DFT results

Formula	Space group	System	Method	Remark	Result
Li₄Fe₄As₃Bi	P4mm, no. 99	-0.8% uniaxial strain along [001]	MACE-MPA-0 (machine-learned potential)	-	energy relative to the unstrained cell 0.253 meV/atom; uniaxial stress, positive in tension -0.643 GPa
Ag₃HBr₂	P3̄m1, no. 164	-	SevenNet-0 (machine-learned potential)	-	volume 20.1 Å³/atom
NbMoSSe₃	P3m1, no. 156	-	rev-vdW-DF2	-	theoretical band gap 0.00 eV
NbSnS₄	-	nanosheet	DFT-PBE	-	mean distance to the nearest neighbour 2.504 Å; height between the outermost atoms 2.886 Å; lattice constant a 3.556 Å; lattice constant b 6.495 Å; mean distance from the Nb site to its 6 nearest neighbours 2.492 Å
FeCo₃Se₈	R3̄, no. 148	-	PBE+U	-	density of states within about 0.4 eV of the Fermi level 0.260 states/eV per atom; spin polarisation near the Fermi level 91.91 %; largest spin moment on one atom 2.273 μB
ordered Ga₀.₅Al₀.₅Bi	P3m1, no. 156	-	MACE-MPA-0 (machine-learned potential)	-	volume 33.0 Å³/atom
InGaScAlO₆	Cm, no. 8	-1.5% biaxial strain in the (001) plane	DFT-PBEsol	doubtful	hole mass (harmonic mean over directions) 4.073 m_e
HfW₂N₃	P2/m, no. 10	at 10 GPa	DFT-r2SCAN	-	theoretical band gap 0.00 eV
InAlAsSb	Pmm2	-0.75% biaxial strain in the (100) plane	DFT-PBE	-	lattice constant a 4.375 Å; lattice constant b 4.368 Å; lattice constant c 6.146 Å; density 4.786 g/cm³; mean distance to the nearest neighbour 2.609 Å; shortest distance from Sb to its first shell of neighbours 2.667 Å
Cu₅NiSn₂	Pmm2, no. 25	+1.2% uniaxial strain along [001]	DFT-r2SCAN	-	volume 13.8 Å³/atom
TiTaSi₄	F222, no. 22	-	optB86b-vdW	-	volume 14.4 Å³/atom
Zn₃S₂Se	P3m1, no. 156	-	PET-OMat-S (machine-learned potential)	-	formation energy -0.77 eV/atom
BaSrTi2O6	Fm-3m	+2.25% shear strain between [001] and [110]	rigid-ion Morse (force field)	-	energy relative to the unstrained cell 2.527 meV/atom; shear stress 2.888 GPa
Sn3HfO8	Cmmm	on the lattice of Sn3GeO8	DFT-PBE	-	lowest optical phonon at the zone centre (negative if imaginary) 48.10 cm⁻¹
NaLi2CuMoSe4	P-42m	-	DFT-PBE	not the ground state; doubtful	density of states within about 0.2 eV of the Fermi level 0.256 states/eV per atom; spin polarisation near the Fermi level 87.02 %
ordered Si₀.₅Sn₀.₅	Fm3̄m, no. 225	-0.75% biaxial strain in the (001) plane	GFN1-xTB (tight binding)	-	volume 19.3 Å³/atom